{"compound": "Zn2ZrGe", "space_group": "#139", "method": "DFT-r2SCAN", "mean atomic volume [Å³/atom]": 16.7}
{"compound": "Ga4Rh3NiSr2", "space_group": "#115", "method": "DFT-r2SCAN", "mean atomic volume [Å³/atom]": 18.6}
{"compound": "Ag2HgO4", "space_group": "I41/a", "method": "DFT-r2SCAN", "mean atomic volume [Å³/atom]": 12.8}
{"compound": "FeCo5Pt12", "space_group": "Cmmm", "method": "DFT-r2SCAN", "mean atomic volume [Å³/atom]": 14.1}